Computed values

| Formula | Case | Theory | Remark | Isotropic hyperfine parameter a for ¹⁷O [MHz] | ¹⁷O dipolar hyperfine coupling T (A∥ = a<sub>iso</sub> + 2T) [MHz] | ¹⁷O quadrupolar coupling constant C<sub>Q</sub> [MHz] | ∫(ρ↑ − ρ↓) dV over the atom's Voronoi cell [electrons] |
|---|---|---|---|---|---|---|---|
| α-quartz silica | hydrogen-fluorine pair (H<sub>i</sub>–F<sub>O</sub>), charge +1, spin 1/2, about C1 symmetry, nucleus: O with 2 Si at 1.61 to 1.62 Å, 2.32 Å from the atom with the most spin | PBEsol on HSE06 geometries | this charge is never the stable one | -13.8 | -4.95 | -5.02 | 0.028 |